{"compound": "NaTcO(AsO4)", "space_group": "No. 15", "method": "r2SCAN", "bulk modulus [GPa]": 98}
{"compound": "NbNi", "space_group": "No. 166", "system": "spin polarization neglected", "method": "r2SCAN", "volume [Å³/atom]": 14.0}
{"compound": "EuTa2S6", "space_group": "P-3", "method": "r2SCAN", "largest atomic moment [μB]": 6.76, "magnetisation [T]": 0.37, "lead of parallel spins over the best other order [meV per magnetic atom]": 3}
{"compound": "SrNiN", "space_group": "No. 62", "method": "r2SCAN", "shear modulus [GPa]": 37, "Young's modulus [GPa]": 96}
{"compound": "Cu4Bi2O", "space_group": "No. 1", "method": "r²SCAN+rVV10", "density [g/cm³]": 9.87, "energy above competing phases [meV/atom]": 93, "cohesive energy [eV/atom]": 3.72, "states at Fermi level [per eV per atom]": 0.28}
{"compound": "KSbO3-type La3Ir3O11", "method": "r2SCAN", "bulk modulus [GPa]": 161}
{"compound": "palmierite-type Ba3Nb2O8", "space_group": "R-3m", "method": "r2SCAN", "net moment [μB/atom]": 0.00}
{"compound": "beta-Nb2C(11-22)", "method": "r2SCAN", "surface energy [J/m2]": 2.92}
{"compound": "CoNbF6", "space_group": "P-1", "method": "r²SCAN+U", "theoretical least direct gap [eV]": 2.37}
{"compound": "InAlBi2", "space_group": "P-4m2", "method": "r²SCAN+rVV10", "density [g/cm³]": 6.69, "energy above competing phases [meV/atom]": 20, "cohesive energy [eV/atom]": 2.87, "states at Fermi level [per eV per atom]": 0.00}
{"compound": "LaMn6Te8", "space_group": "Fm-3m", "method": "r2SCAN", "energy of formation [eV/atom]": -0.64}
{"compound": "NiMnN2", "space_group": "No. 122", "method": "PBEsol", "theoretical band gap [eV]": 0.00}
{"compound": "BiFeO4", "space_group": "No. 109", "method": "HSE06", "mean altermagnetic splitting in HSE06 [eV]": 0.126}
{"compound": "Zr3Se5", "space_group": "No. 2", "method": "r²SCAN+rVV10", "energy of formation [eV/atom]": -1.58}
{"compound": "C15 LaNi2", "method": "the RPA on formation and cohesion (on r²SCAN's orbitals)", "formation energy by the RPA [eV per atom]": -0.21, "experiment": "LaNi2 (phase not stated): formation enthalpy = -59.9 kJ/mol"}
{"compound": "ScMn2GaGe", "space_group": "No. 107", "method": "r2SCAN", "largest atomic moment [μB]": 3.45, "magnetisation [T]": 0.00, "size of the spin polarisation at Fermi level [%]": 0.00, "lead of parallel spins over the best other order [meV per magnetic atom]": -91}
{"compound": "LaNb2O6(3 0 1)", "space_group": "No. 62", "method": "r2SCAN", "surface energy [J/m2]": 1.06}
{"compound": "RbBaNbO4", "space_group": "No. 19", "method": "an optimally tuned hybrid (PBE-based)", "tuned share of exact exchange at short range [%]": 25.2, "spread of the Wannier function that it's tuned on [Å²]": 1.29}
{"compound": "VBN2", "space_group": "No. 186", "method": "HSE06", "theoretical band gap [eV]": 1.44}
{"compound": "ZnGa2TiO6", "space_group": "No. 166", "method": "r2SCAN", "volume [Å³/atom]": 11.9}
{"compound": "V4PtGa3", "space_group": "P-4m2", "system": "double counting: fixed, bands: pbesol, kelvin: 600", "method": "PBEsol+DMFT at 600 K with a fixed double counting, paramagnetic", "paramagnet's gap by DMFT [eV]": 0.0, "mass enhancement by DMFT": 1.38, "electronic heat capacity coefficient γ by DMFT, per formula unit [mJ/(mol K²)]": 26.7, "paramagnet's largest lasting local moment along one axis by DMFT [μB]": 0.34, "largest instantaneous local moment along one axis by DMFT [μB]": 1.91}
{"compound": "Mn4CoGa", "space_group": "No. 131", "method": "r2SCAN", "bulk modulus [GPa]": 105}
{"compound": "Y3CuO5", "space_group": "No. 11", "method": "r2SCAN", "density [g/cm³]": 5.35, "energy above competing phases [meV/atom]": 81, "cohesive energy [eV/atom]": 6.62}
{"compound": "ScGaSb2", "space_group": "No. 156", "method": "r²SCAN+rVV10", "volume [Å³/atom]": 27.6}